First-principles data

Calculations on Y2Pt6Al (space group C2/m) (+1.5% biaxial strain in the (001) plane) with LDA yield a density of electronic states g(E) within roughly 0.2 eV on either side of the Fermi level of 0.421 states/eV per atom.